Crystal; Space group; System; Method; Remark; Result
interstitial H in amorphous InGaZnO4 of low density (5.53 g/cm³); -; 168-atom sample no. 8; HSE06 + transition-state theory with r²SCAN prefactors; "a learned potential made the glass; the activation energy is too high, to judge by measurements"; "activation energy of the defect's diffusivity (charge +1, 100 to 400 °C) 1.41 eV; log10 of the diffusivity's Arrhenius prefactor in cm²/s (charge +1, 100 to 400 °C) -0.8"
adsorbate-free Cu(111); -; "Mo atom (in Cl3MoO; bonded to O and 3 Cl, and to 2 Cu of the surface) of the adsorbed product of the step MoOCl4 → MoOCl3* + Cl*, coverage = 1.14/nm2"; r²SCAN ΔSCF on r²SCAN+rVV10 geometries; "its lab check passed, but had no case like this; may be in another magnetic state; its calibration, in a metal, may not carry over; the product may have lower forms; less sure for a transition metal in a compound"; core-level Mo 3d5/2 binding energy (from the Fermi level, calibrated to one measured line) 228.76 eV
dissociative electron ionisation of an isolated ZnHI molecule giving neutral ZnI, H⁺ and 2 outgoing electrons; -; -; PBE0-D3(BJ)//ωB97X-D3(BJ); not checked against measurements; thermochemical threshold energy at 0 K 16.73 eV
gas-phase ion-pair formation e⁻ + Te(NH2)(NEtMe) → Te(NH2)⁻ + NEtMe⁺ (rearranged) + e⁻; -; -; r²SCAN-D4//ωB97X-D3(BJ); not checked against measurements; thermochemical threshold energy at 0 K 5.46 eV
NH2NH* → NH2N* + H* on Ru(10-15); -; -; harmonic transition-state theory on optB88-vdW//rev-vdW-DF2; the same calculation in rev-vdW-DF2 missed its lab check on barriers; "log10 of the forward rate constant in s⁻¹ (200 °C) 3.6; log10 of the forward rate constant in s⁻¹ (300 °C) 5.6; log10 of the forward rate constant in s⁻¹ (400 °C) 7.0; log10 of the backward rate constant in s⁻¹ (300 °C, per site at unit coverages) 2.8"
non-crystalline In-Zn oxide of metal composition In:Zn = 1:5; -; "Zn atom (bonded to 5 O; 2.50 Å from the defect) at interstitial H (charge -1; as a hydroxyl; nearest metals Zn at 2.4 Å, Zn at 2.5 Å, Zn at 2.5 Å, Zn at 2.5 Å and Zn at 2.6 Å)"; HSE06 on r²SCAN geometries; "such values missed their lab check; a learned potential made the glass; it may ionize in a larger cell; metals trap two of the electrons, and in HSE06 such forms are almost never as stable as charge +1"; quadrupole coupling C_Q of ⁶⁷Zn 16.9 MHz
gas-phase dissociative electron attachment e⁻ + Rh(MeCp)(C2H4) → Rh(C2H4)⁻ + MeCp; -; -; PBE0-D3(BJ)//ωB97X-D3(BJ); not checked against measurements; thermochemical threshold energy at 0 K 2.68 eV
antipolar Pbca phase of HfO2 with Mg substituted on 3.12% of the cation sites and 1.56% of the O sites vacant for charge compensation; -; relaxed lattice parameters and positions (zero stress), one Hf31MgO63 SQS, no configurational averaging; HSE06 on r²SCAN+rVV10 geometries; not checked against measurements; computed band gap (counting any defect levels) 5.47 eV
L12 Pt3Y; Pm-3m; at the r2SCAN equilibrium geometry; LAK; -; "ballistic conductance per area (across the (001) plane) 0.658 ×10¹⁵ S/m²; ballistic conductance per area (across the (110) plane) 0.681 ×10¹⁵ S/m²; ballistic conductance per area (across the (111) plane) 0.711 ×10¹⁵ S/m²"
coincidence interface of Si-terminated CoSi2(111) with Ta-terminated WC-type TaN(0001); -; domain-matched at 7:12 surface unit cells, 10.9° twist, TaN carrying strains of -2.2% and -2.2%; PBEsol; "not checked against measurements; an idealized interface"; work of cleaving inside the CoSi2, leaving its interfacial layer attached 3.07 J/m²
CH3C_ad → CH3_ad + Cad step on the Ru/Si-terminated RuSi(110) slab (CsCl-type lattice); -; -; r²SCAN+rVV10//rev-vdW-DF2; the same calculation in rev-vdW-DF2 missed its lab check; activation barrier from the adsorbed reactant 1.81 eV
OH-terminated amorphous HfO2 (6.7 OH nm⁻²); -; "Cl atom (in Cl4MoO; bonded to Mo; one of 3 alike) of reacted MoOCl4 (split into Cl3MoO (on O) and Cl (on Hf)), coverage = 0.84/nm2"; HSE06 ΔSCF on r²SCAN+rVV10 geometries; "not checked against measurements; one small patch, and a learned potential made the glass; other products may be lower; less sure, as electrons probably drifted into a level that the hole pulls down"; core-level Cl 2p3/2 binding-energy shift (relative to Cl bonded to Mo in gaseous MoOCl4) -2.75 eV
gaseous NO; -; name: nitric oxide; ωB97M-V//ωB97X-D3(BJ); -; "N 2p share of the extra electron's orbital in the relaxed anion 62 %; O 2p share of the extra electron's orbital in the relaxed anion 36 %; root-mean-square radius of the extra electron's orbital in the relaxed anion 1.3 Å"
gas-phase dissociative electron attachment e⁻ + acnac → CH3NCCHC(O)CH3⁻ + CH3; -; parent molecule: the neutral radical of the 4-methylamino-3-penten-2-onato ligand; B2GP-PLYP-D3(BJ)//ωB97X-D3(BJ); not checked against measurements; thermochemical threshold energy at 0 K 1.12 eV
abstraction reaction TaF5 + SiH3 → TaF4 + SiH3F in the gas phase; -; -; transition-state theory with Eckart tunneling on ωB97M-V//ωB97X-D3(BJ); "not checked against measurements; strong spin-orbit coupling is left out"; "log10 of the rate constant in cm³ molecule⁻¹ s⁻¹ (100 °C, high-pressure limit) -14.9; log10 of the rate constant in cm³ molecule⁻¹ s⁻¹ (200 °C, high-pressure limit) -14.6; log10 of the rate constant in cm³ molecule⁻¹ s⁻¹ (300 °C, high-pressure limit) -14.3; log10 of the rate constant in cm³ molecule⁻¹ s⁻¹ (400 °C, high-pressure limit) -14.1"
α-AlF3; R-3c; W-for-Al substitution; r²SCAN; the spin is unsure; "local moment on the W atom (charge +2, in its PAW sphere) 0.87 μB; local moment on the W atom (charge +1, in its PAW sphere) 1.76 μB; local moment on the W atom (charge 0, in its PAW sphere) 2.67 μB; local moment on the W atom (charge -1, in its PAW sphere) 1.79 μB; local moment on the W atom (charge -2, in its PAW sphere) 2.52 μB"
gas-phase dissociative electron attachment e⁻ + AlCpH → AlH⁻ + Cp; -; -; PBE0-D3(BJ)//ωB97X-D3(BJ); not checked against measurements; thermochemical threshold energy at 0 K 1.97 eV
gaseous SiF4⁻; -; doublet, anion of: silicon tetrafluoride; ωB97X-D3(BJ); the ion is at best metastable; "zero-point energy 0.272 eV; lowest harmonic wavenumber 186 cm-1; highest harmonic wavenumber 795 cm-1"
aqueous cleavage of the Ge-O bond of GeH2(SiH3)-OH (a cluster model of SiGe) by OH⁻; -; plus 3 explicit H2O, etchant conc. 1 M, proceeding associatively; r²SCAN-D4/SMD//B3LYP-D4; "this method missed its lab check; the change with temperature is unreliable"; log10 of the Eyring rate per bond in s⁻¹ (80 °C, 1 mol/L of etchant) 6.5
[Pb(C6H4N3)(H2O)5]⁺ dissolved in water; -; "roughly pentagonal pyramidal, singlet, ligand bound by 1 ring N; ligand, in any protonation state: benzotriazole"; B3LYP-D4/C-PCM with no outer waters; -; highest harmonic wavenumber 3818 cm-1
amorphous InGaZnO_x (In/Ga/Zn molar ratio 2/3/1); -; "H atom (neighbours Ga at 1.61 Å (which has 4 O), Zn at 1.74 Å (3 O); nearest O at 2.45 and 2.54 Å) at interstitial H (charge -1; as H on metal; nearest metals Ga at 1.6 Å, Zn at 1.7 Å, Ga at 2.5 Å, Ga at 3.0 Å and In at 3.0 Å)"; r²SCAN; "such values missed their lab check, which had only other elements; a learned potential made the glass; usually not the lowest form at this charge; includes a lasting rearrangement of the glass"; "quadrupole coupling C_Q of ²H 0.089 MHz; field-gradient asymmetry η 0.07"
amorphous InGaZnO_x (In/Ga/Zn molar ratio 4/2/3); -; "In atom (bonded to 6 O; 3.68 Å from the defect) at interstitial H (charge -1; as a hydroxyl; nearest metals Zn at 2.4 Å, In at 2.6 Å, In at 2.6 Å, In at 3.0 Å and In at 3.0 Å)"; LAK on r²SCAN geometries; "such values missed their lab check, which had only other elements; a learned potential made the glass; it may ionize in a larger cell; metals trap two of the electrons, and in HSE06 such forms are almost never as stable as charge +1; includes a lasting rearrangement of the glass; the sign means little, as η is near 1"; quadrupole coupling C_Q of ¹¹⁵In -221 MHz
RhBr⁺ + O + 2e⁻ channel in electron ionization of gaseous RhOBr; -; -; ωB97M-V//ωB97X-D3(BJ); "not checked against measurements; unsure, as CCSD(T) disagrees"; thermochemical threshold energy at 0 K 12.26 eV
gas-phase ion-pair formation e⁻ + GeH2(tBu) → GeH2⁻ + tBu⁺ + e⁻; -; -; r²SCAN-D4//ωB97X-D3(BJ); not checked against measurements; thermochemical threshold energy at 0 K 7.25 eV
vacuum-separated Hf0.5Zr0.5O2 (001) slab containing 6 cation planes and constructed from the tetragonal structure (space group P42/nmc); -; cations ordered in alternating Hf and Zr planes, 2 HF added to each face of the 26 Å² surface cell, Miller indices for a 3.6 × 3.6 × 5.2 Å cell; r²SCAN on r²SCAN+rVV10 geometries; "not checked against measurements; it may have no barrier to the lower form; only metastable"; "surface energy (mean of both faces, relative to the crystal and free HF at 0 K) -0.65 J/m2; energy relative to the bulk monoclinic (P21/c) phase and free HF at 0 K -58.8 meV per cation; energy change from the bare film (per HF taken up, negative if favorable) -1.659 eV"
gaseous ZrF(NMe2); -; name: (dimethylamido)fluorozirconium; r²SCAN-D4//ωB97X-D3(BJ); "the singlet is spin-contaminated, so the true gap may differ much; a ground state's spin is unsure"; electronic energy of the singlet relative to the triplet 0.09 eV
interstitial H near the interface of SiO2 on Si(001) under 1.5% biaxial compression; -; host a-SiO2, depth from interface 1: 0.5 Å, bonded neighbors: 1 Si at q = +1, 1 Si at q = -1; TASK; "one site in one model; shallow levels aren't counted"; stable charge across the gap of Si 1 e
an interstitial O2 molecule in amorphous In-Zn oxide (In:Zn = 1:2); -; at a site beside a void where it rests at charge 0 as a triplet O2 molecule, with O bonded to In at 2.62 Å, and O bonded to no metal; HSE06 (relaxed in HSE06); "a learned potential made the glass; not checked against measurements, and a related check on crystals missed; one site in one model"; "transition level below conduction band (0/-2) 0.54 eV; transition level below conduction band (0/-1) 0.69 eV; transition level below conduction band (-1/-2) 0.39 eV"
Cl substituting for Al at the coincidence interface of NiAl(110) with Si-terminated 3C-SiC(111); -; minimum-energy site, areal solute density 1/1.16 nm⁻², commensurate 10:14 surface cells, θ = 10.9°, ε(SiC) = 1.4%, -0.6%; r²SCAN; an idealized interface, with no sites tried inside the SiC; "shortest Cl-Si distance from the solute 2.13 Å; shortest Cl-Ni distance from the solute 2.33 Å; Bader charge of the Cl solute -0.81 e; Hirshfeld magnetic moment of the Cl solute 0.00 μB; Voronoi volume of the Cl solute 15.8 Å³"
Cr3Si-type Mo3Si; -; monocrystalline with (001) top facet, current flow along [100], zero surface specularity; r²SCAN + a Boltzmann size-effect model; "not checked against measurements; its bulk resistivity comes from a calculation that missed its lab check"; "square-wire resistivity at 295 K (5 nm wide) 33.4 μΩ cm; square-wire resistivity at 295 K (10 nm wide) 22.9 μΩ cm; square-wire resistivity at 295 K (20 nm wide) 17.6 μΩ cm"
gallium phosphide (GaP); F-43m; Y substituting for Ga at the (110) antiphase boundary, slid along the fault plane from the ideal geometry, net charge 0, vs. the equivalent bulk site; HSE06 on r²SCAN geometries (VASP); "not checked against measurements; the reference site may not be converged"; "site energy (0.9 Å from the fault's middle, beside 3 P and 1 Ga) 0.792 eV; site energy (2.9 Å from the fault's middle, beside 4 P) -0.272 eV"
reaction AuCl2(g) → AuCl(g) + Cl(g); -; -; ωB97M-V//ωB97X-D3(BJ); not checked against measurements; bond dissociation energy at 0 K 2.35 eV